Computed values

Task: estimate the r2SCAN meta-GGA result for rutile MgF₂.
Answer: computed Eg 8.07 eV
Measurements on MgF2 (P42/mnm) find a band gap of 12.0 eV.

Task: estimate the r2SCAN meta-GGA result for O6 V3 Zn1 in R3.
Answer: max. atomic moment 1.35 Bohr magnetons, volume magnetization μ0M 0.59 T, absolute value of the spin polarization at EF 100 % and ferromagnetic stabilization energy relative to the lowest competing magnetic order 20 meV per magnetic atom

Task: estimate the r2SCAN meta-GGA result for the F1 Hf1 O3 Sc1 (100) surface in P2₁/c.
Answer: ionization potential 7.10 eV

Q: What does r2SCAN meta-GGA give for Au2 Ge1 P3 in Pc?
A: The density ρ is 8.01 g/cm^3, the atomization energy per atom is 3.61 eV per atom and the N(EF) is 0.296 per eV per atom.

Task: estimate the r2SCAN+rVV10 result for Cu1 Ni1 Pt1 Te3 in C2/m.
Answer: density ρ 8.59 g/cm^3, signed distance to the hull of all other phases (positive above) 138 meV/atom, atomization energy per atom 3.93 eV per atom and N(EF) 0.52 per eV per atom

Task: estimate the HSE06 hybrid DFT result for B3 Be3 F4 Na1 O9 Sr3 in R3m.
Answer: computed lowest direct bandgap 6.80 eV and computed electronic band gap Eg with SOC included 6.77 eV

Q: What does r2SCAN meta-GGA give for Ta2Mo2O11 in R-3m?
A: The magnetic moment per atom is 0.00 μB per atom.

Q: What does r2SCAN meta-GGA give for the neutral V(Li) defect in Ag9 Li3 Te2 in P-3?
A: The ΔM_tot per vacancy is 0.00 Bohr magnetons.